crystal & case & functional & remark & result \\
\hline
amorphous Al$_2$O$_3$ with a surface fluorine density of 7.2 nm⁻² & Cl atom (bonded to Al, and to Al of the surface) of intact adsorbed AlCl3, surface coverage 0.90 nm⁻² & PBEsol ΔSCF on r2SCAN+rVV10 geometries & its lab check passed, but had no case like this; one small patch, and a learned potential made the glass; the surface is metastable, as it has a lower form; a bond of the surface opens & Cl 2p3/2 binding energy (referenced to the vacuum level of the adsorbate-free surface, calibrated to one measured line) 206.09 eV \\
bare C54-TiSi2(001) & Cl atom (in Cl3Si; bonded to Si, and to Ti of the surface; one of 2 alike) of reacted SiCl4 (split into Cl3Si (on Si and Ti) and Cl (on Ti)), coverage 0.64 per nm² & r2SCAN ΔSCF on r2SCAN+rVV10 geometries & its lab check passed, but had no case like this; the thin slab distorts; the surface is metastable, as it has a lower form; other products may be lower & BE(Cl 2p3/2) relative to the Fermi edge with single-line experimental calibration 200.20 eV \\
gaseous chlorodimethylindium (InMe2Cl) & Cl atom (bonded to In), one molecule in free space & HSE06 ΔSCF on r2SCAN+rVV10 geometries & its lab check passed, but lacked some of these elements & binding energy E$_b$ of the chlorine 2p3/2 level with respect to the vacuum level on a scale anchored to one measured peak 204.22 eV; Cl 2p3/2 binding energy minus that of Cl bonded to H in gaseous HCl -3.17 eV \\
bare ($\bar{1}$11) surface of monoclinic ZrO$_2$ & Cl atom (in Cl3Hf; bonded to Hf, and to Zr of the surface; Cl-Hf 2.52 Å, Cl-surface Zr 2.73 Å) of the adsorbed product of the step HfCl4 → HfCl3* + Cl*, surface coverage 0.75 nm⁻² & r2SCAN ΔSCF on r2SCAN+rVV10 geometries & its lab check passed, but had no case like this; the product may have lower forms & Cl 2p3/2 binding energy (referenced to the vacuum level of the adsorbate-free surface, calibrated to one measured line) 203.75 eV \\
bare (010) surface of NiSi (space group Pnma, b < a and b < c) & Cl atom (bonded to Si of the surface) of reacted GaCl3 (split into Cl2Ga (on Ni and Si) and Cl (on Si)), surface coverage 0.89 nm⁻² & PBEsol ΔSCF on r2SCAN+rVV10 geometries & its lab check passed, but had no case like this; the thin slab distorts; the surface is metastable, as it has a lower form; other products may be lower & BE(Cl 2p3/2) relative to the Fermi edge with single-line experimental calibration 198.49 eV \\
bare Rh(111) & Cl atom (bonded to Nb, and to Rh of the surface; one of 2 alike) of intact adsorbed NbCl5, coverage 1.01 per nm² & PBEsol ΔSCF on r2SCAN+rVV10 geometries & its lab check passed, but had no case like this; at best metastable, as a reacted form is lower & BE(Cl 2p3/2) relative to the Fermi edge with single-line experimental calibration 198.62 eV \\
Mo(110), with half a layer of O in threefold hollows (2×1) & Cl atom (in Cl3Hf; bonded to Hf, and to Mo of the surface) of the adsorbed product of the step HfCl4 → HfCl3* + Cl*, coverage 0.89 per nm² & PBEsol ΔSCF on r2SCAN+rVV10 geometries & its lab check passed, but had no case like this; the product may have lower forms & BE(Cl 2p3/2) relative to the Fermi edge with single-line experimental calibration 199.17 eV \\
Ir(111)-(2×2) with 0.25 ML of O in fcc sites & Cl atom (bonded to Zr; one of 2 alike) of intact adsorbed ZrCl4, surface coverage 0.98 nm⁻² & r2SCAN ΔSCF on r2SCAN+rVV10 geometries & its lab check passed, but had no case like this & BE(Cl 2p3/2) relative to the Fermi edge with single-line experimental calibration 197.86 eV \\
bare Ru(0001) & Cl atom (bonded to 3 Ru of the surface) of the adsorbed product of the step WCl5 → WCl4* + Cl*, coverage 0.99 per nm² & PBEsol ΔSCF on r2SCAN+rVV10 geometries & its lab check passed, but had no case like this; the product may have lower forms & BE(Cl 2p3/2) relative to the Fermi edge with single-line experimental calibration 198.98 eV \\
clean RuAl(110) & Cl atom (in Cl2Si; bonded to Si) of reacted SiCl4 (split into Cl2Si (on Ru) and 2 × Cl (on Al and Ru)), surface coverage 1.00 nm⁻² & PBEsol ΔSCF on r2SCAN+rVV10 geometries & its lab check passed, but had no case like this; other products may be lower & BE(Cl 2p3/2) relative to the Fermi edge with single-line experimental calibration 199.25 eV \\
bare (111)-oriented aluminum surface & Cl atom (bonded to Al of the surface) of reacted SiCl4 (split into Cl3Si (on Al) and Cl (on Al)), surface coverage 0.91 nm⁻² & RPBE ΔSCF on r2SCAN+rVV10 geometries & its lab check passed, but had no case like this; other products may be lower & BE(Cl 2p3/2) relative to the Fermi edge with single-line experimental calibration 198.08 eV \\
GaN(0001) with 75% Cl coverage relative to the top-layer Ga sites & surface Cl atom (bonded to 2 Ga; 0.3 Å below the surface's top heavy atom; one of 3 alike) & r2SCAN ΔSCF on r2SCAN+rVV10 geometries & its lab check passed, but had no case like this; the slab has an unscreened polarization field & binding energy E$_b$ of the chlorine 2p3/2 level with respect to the vacuum level on a scale anchored to one measured peak 204.92 eV \\
clean NiAl(110) & Cl atom (in Cl2Ga; bonded to Ga) of reacted GaCl3 (split into Cl2Ga (on Al and Ni) and Cl (on Al and Ni)), surface coverage 1.08 nm⁻² & PBEsol ΔSCF on r2SCAN+rVV10 geometries & its lab check passed, but had no case like this; other products may be lower & BE(Cl 2p3/2) relative to the Fermi edge with single-line experimental calibration 198.54 eV \\
bare W(110) & Cl atom (in Cl3W; bonded to W, and to W of the surface) of reacted WCl5 (split into Cl3W (on W) and 2 × Cl (on W)), coverage 0.88 per nm² & r2SCAN ΔSCF on r2SCAN+rVV10 geometries & its lab check passed, but had no case like this; other products may be lower & BE(Cl 2p3/2) relative to the Fermi edge with single-line experimental calibration 199.05 eV \\
hydroxylated (0001) surface of wurtzite ZnO with 5.6 bridging OH groups per nm² & Cl atom (bonded to Zn of the surface) of reacted SiMe3Cl (split into C3H9Si (on O) and Cl (on Zn)), surface coverage 0.92 nm⁻² & HSE06 ΔSCF on r2SCAN+rVV10 geometries & its lab check passed, but had no case like this; the slab has an unscreened polarization field; the slab's own field lowers the top's lines by roughly 0.2 eV against the substrate's; other products may be lower & Cl 2p3/2 binding energy (referenced to the vacuum level of the adsorbate-free surface, calibrated to one measured line) 201.52 eV \\
clean Si-Co-Si trilayer-terminated CoSi$_2$(111) & Cl atom (in C2H6ClSi; bonded to Si) of reacted SiMe2Cl2 (split into C2H6ClSi (on Co) and Cl (on Co and Si)), surface coverage 0.91 nm⁻² & r2SCAN ΔSCF on r2SCAN+rVV10 geometries & its lab check passed, but had no case like this; other products may be lower & BE(Cl 2p3/2) relative to the Fermi edge with single-line experimental calibration 198.22 eV \\
AlN(0001) with its top Al layer fully capped by NH$_2$ and NH$_3$ in a 3:1 ratio & Cl atom (bonded to B; accepting 2 H bonds from N; one of 3 alike) of intact adsorbed BCl3, surface coverage 1.00 nm⁻² & HSE06 ΔSCF on r2SCAN+rVV10 geometries & its lab check passed, but had no case like this; the slab has an unscreened polarization field; the slab's own field lowers the top's lines by roughly 0.55 eV against the substrate's & Cl 2p3/2 binding energy (referenced to the vacuum level of the adsorbate-free surface, calibrated to one measured line) 202.98 eV \\
bare Ge(100) in the p(2×2) buckled-dimer reconstruction & Cl atom (bonded to Ge of the surface) of reacted BCl3 (split into BCl2 (on Ge) and Cl (on Ge)), surface coverage 0.78 nm⁻² & HSE06 ΔSCF on r2SCAN+rVV10 geometries & its lab check passed, but had no case like this; other products may be lower & Cl 2p3/2 binding energy (referenced to the vacuum level of the adsorbate-free surface, calibrated to one measured line) 203.03 eV \\
(0001)-oriented β-Si$_3$N$_4$ with surface concentrations of 6.0 × 10¹⁴ NH$_2$/cm² and 6.0 × 10¹⁴ NH/cm² & Cl atom (bonded to Zr) of intact adsorbed ZrCl4, surface coverage 0.67 nm⁻² & PBEsol ΔSCF on r2SCAN+rVV10 geometries & its lab check passed, but had no case like this; less sure, as electrons probably drifted into a level that the hole pulls down & Cl 2p3/2 binding energy (referenced to the vacuum level of the adsorbate-free surface, calibrated to one measured line) 202.91 eV \\
bare Pt(111) & Cl atom (bonded to 3 Pt of the surface) of the adsorbed product of the step HfCl4 → HfCl3* + Cl*, coverage 0.94 per nm² & RPBE ΔSCF on r2SCAN+rVV10 geometries & its lab check passed, but had no case like this; the program warned about the relaxation's electronic state; the product may have lower forms & BE(Cl 2p3/2) relative to the Fermi edge with single-line experimental calibration 198.55 eV \\
amorphous SiO$_2$ with a surface OH density of 4.1 nm⁻² & Cl atom (in AlCl2; bonded to Al) of the adsorbed product of the step O-H* + AlCl3 → O-AlCl2* + HCl, surface coverage 0.69 nm⁻² & PBEsol ΔSCF on r2SCAN+rVV10 geometries & its lab check passed, but had no case like this; one small patch, and a learned potential made the glass; the surface is metastable, as it has a lower form; the product may have lower forms & Cl 2p3/2 binding energy (referenced to the vacuum level of the adsorbate-free surface, calibrated to one measured line) 204.71 eV \\
bare amorphous InGaZnO4 & Cl atom (bonded to In) of intact adsorbed InCl3, coverage 0.86 per nm² & HSE06 ΔSCF on r2SCAN+rVV10 geometries & its lab check passed, but had no case like this; one small patch, and a learned potential made the glass & Cl 2p3/2 binding energy (referenced to the vacuum level of the adsorbate-free surface, calibrated to one measured line) 204.20 eV \\
Si0.5Ge0.5(100)-(2×1), with one Cl on each dimer atom & surface Cl atom (bonded to Ge; 0.1 Å below the surface's top heavy atom; one of 4 alike) & HSE06 ΔSCF on r2SCAN+rVV10 geometries & one random arrangement of the alloy & binding energy E$_b$ of the chlorine 2p3/2 level with respect to the vacuum level on a scale anchored to one measured peak 204.19 eV \\
bare ($\bar{1}$11) surface of monoclinic HfO$_2$ & Cl atom (bonded to B, and to Hf of the surface; one of 2 alike) of intact adsorbed BCl3, surface coverage 0.76 nm⁻² & r2SCAN ΔSCF on r2SCAN+rVV10 geometries & its lab check passed, but had no case like this & Cl 2p3/2 binding energy (referenced to the vacuum level of the adsorbate-free surface, calibrated to one measured line) 204.19 eV \\